Formula & System & Method & Remark & Result \\
\hline
gas-phase reaction RuCp(dmpd) → Ru(dmpd) + Cp & dmpd: 2,4-dimethylpentadienyl & a collision-limit estimate on r²SCAN-D4//PBE0-D3(BJ) & not checked against measurements & common logarithm of an upper bound on the high-pressure-limit rate constant in s⁻¹ at 200 °C -34.4; common logarithm of an upper bound on the high-pressure-limit rate constant in s⁻¹ at 300 °C -24.7; common logarithm of an upper bound on the high-pressure-limit rate constant in s⁻¹ at 400 °C -17.8 \\
α-cristobalite SiO2(101) with 4.9 single silanols per nm², after adsorbing 0.6 HCl per nm² & 1.63 nm² cell & r²SCAN+rVV10 & - & Q$_{Bader}$ (mean, before modification) of surface Si that ends up bonded to 1 added Cl 3.35 e; average Bader charge on surface Si atoms with 1 added Cl, after surface modification 3.30 e; average backbond length to O before the modification for surface Si bound to 1 of the added Cl (intact backbonds only) 1.617 angstrom; mean bond distance from surface Si carrying 1 added Cl to its back-bonded O neighbours, intact bonds, after modification 1.609 angstrom \\